gaseous Ir(acac)(CO), name: (acetylacetonato)(carbonyl)iridium; PBE0-D3(BJ)//ωB97X-D3(BJ) (remark: not checked against measurements); vertical IE 7.52 eV; AIE 7.41 eV; vertical EA 1.15 eV; adiabatic electron affinity 1.58 eV; vertical detachment energy of the anion 2.21 eV
gaseous GeBrI, name: bromoiodogermylene; CCSD(T)//ωB97X-D3(BJ); vertical IE 9.37 eV
gaseous MoCl2(OH), name: dichloro(hydroxo)molybdenum; CCSD(T)//ωB97X-D3(BJ) (remark: not checked against measurements); vertical IE 8.93 eV; AIE 8.45 eV; vertical EA 1.24 eV; adiabatic electron affinity 1.85 eV; vertical detachment energy of the anion 2.91 eV
gaseous MoOCl4, name: tetrachlorooxomolybdenum; PBE0-D3(BJ)//ωB97X-D3(BJ) (remark: not checked against measurements); vertical IE 10.69 eV; AIE 10.06 eV; vertical EA 4.08 eV; adiabatic electron affinity 4.33 eV; vertical detachment energy of the anion 4.49 eV
gaseous SiCl2(NCMe), name: (acetonitrile)dichlorosilicon; PBE0-D3(BJ)//ωB97X-D3(BJ) (remark: not checked against measurements); vertical IE 8.14 eV; AIE 7.23 eV; AEA (anion consists of loosely bound fragments) 1.33 eV; anion VDE (anion is a weakly bound complex of fragments) 2.05 eV
gaseous Sn(iPr), name: isopropyltin; r²SCAN-D4//ωB97X-D3(BJ) (remark: not checked against measurements); vertical IE 6.75 eV; AIE 6.62 eV; vertical EA 1.06 eV; adiabatic electron affinity 1.18 eV; vertical detachment energy of the anion 1.17 eV
gaseous BeCl2, name: beryllium dichloride; PBE0-D3(BJ)//ωB97X-D3(BJ) (remark: not checked against measurements); vertical IE 11.84 eV; AIE 11.85 eV; adiabatic electron affinity 0.39 eV; vertical detachment energy of the anion 1.42 eV
gaseous SnCl3I, name: trichloroiodotin; B2GP-PLYP-D3(BJ)//ωB97X-D3(BJ) (remark: not checked against measurements); vertical IE 10.39 eV; AIE 9.87 eV; adiabatic electron affinity 2.62 eV
gaseous IrCp(CO)(SMe2), name: carbonyl(cyclopentadienyl)(dimethyl sulfide)iridium; PBE0-D3(BJ)//ωB97X-D3(BJ) (remark: not checked against measurements); vertical IE 6.52 eV; AIE 6.29 eV
gaseous ZrCpBr2, name: dibromo(cyclopentadienyl)zirconium; PBE0-D3(BJ)//ωB97X-D3(BJ) (remark: not checked against measurements); vertical IE 6.89 eV; AIE 6.82 eV; vertical EA 0.80 eV
gaseous Mn(MeCp)(CO)3, name: tricarbonyl(methylcyclopentadienyl)manganese; B2GP-PLYP-D3(BJ)//ωB97X-D3(BJ) (remark: not checked against measurements; the double hybrid and the other functionals disagree); vertical IE 8.64 eV
gaseous SiCl(NH2)3, name: triaminochlorosilane; CCSD(T)//ωB97X-D3(BJ) (remark: not checked against measurements); vertical IE 9.65 eV; AIE 9.10 eV
gaseous Se(OH)(OEt), name: ethoxo(hydroxo)selenium; CCSD(T)//ωB97X-D3(BJ) (remark: not checked against measurements); vertical IE 8.83 eV; AIE 8.39 eV; adiabatic electron affinity 0.69 eV; vertical detachment energy of the anion 2.66 eV
gaseous SiH2ClI, name: chloroiodosilane; PBE0-D3(BJ)//ωB97X-D3(BJ); vertical IE 9.86 eV; AIE 9.64 eV
gaseous FeF2(CO), name: carbonyldifluoroiron; PBE0-D3(BJ)//ωB97X-D3(BJ) (remark: not checked against measurements); vertical IE 10.03 eV; AIE 9.78 eV; vertical EA 0.84 eV; adiabatic electron affinity 1.76 eV; vertical detachment energy of the anion 2.57 eV
gaseous 1-C4F8, name: octafluoro-1-butene; ωB97M-V//ωB97X-D3(BJ); vertical IE 10.79 eV; AIE 10.22 eV; adiabatic electron affinity 0.39 eV
gaseous SnCl2(OH), name: dichloro(hydroxo)tin; r²SCAN-D4//ωB97X-D3(BJ) (remark: not checked against measurements); vertical IE 9.40 eV; AIE 8.59 eV; vertical EA 2.81 eV; adiabatic electron affinity 3.67 eV; vertical detachment energy of the anion 4.20 eV
gaseous RhMe3, name: trimethylrhodium; r²SCAN-D4//ωB97X-D3(BJ) (remark: not checked against measurements); vertical IE 7.84 eV; AIE 7.63 eV; adiabatic electron affinity 0.33 eV; vertical detachment energy of the anion 1.61 eV
gaseous PhNHMe, name: N-methylaniline; PBE0-D3(BJ)//ωB97X-D3(BJ); vertical IE 7.47 eV; AIE 7.22 eV
gaseous Ru(dmbd)(CO)3, name: tricarbonyl(2,3-dimethylbutadiene)ruthenium; ωB97M-V//ωB97X-D3(BJ) (remark: not checked against measurements); vertical IE 8.07 eV; AIE 7.32 eV; adiabatic EA (anion rearranges during geometry optimization) 0.14 eV; vertical detachment energy of the rearranged anion 2.02 eV
gaseous SiMe2(iBu), name: isobutyldimethylsilicon; ωB97M-V//ωB97X-D3(BJ) (remark: not checked against measurements); vertical IE 6.90 eV; AIE 5.78 eV; vertical EA 0.35 eV; vertical detachment energy of the anion 1.53 eV
gaseous CrMe2, name: dimethylchromium; B2GP-PLYP-D3(BJ)//ωB97X-D3(BJ) (remark: not checked against measurements); vertical IE 7.98 eV; first adiabatic ionization energy (cation relaxes to a rearranged structure) 6.14 eV; vertical EA 0.23 eV; adiabatic electron affinity 0.95 eV; vertical detachment energy of the anion 1.44 eV
gaseous SnCl2Br, name: bromodichlorotin; r²SCAN-D4//ωB97X-D3(BJ) (remark: not checked against measurements); vertical IE 9.38 eV; AIE 8.62 eV; vertical EA 3.18 eV; adiabatic electron affinity 3.94 eV; vertical detachment energy of the anion 4.29 eV
gaseous SiH(NH2)3, name: triaminosilane; PBE0-D3(BJ)//ωB97X-D3(BJ) (remark: not checked against measurements); vertical IE 8.99 eV; AIE 8.49 eV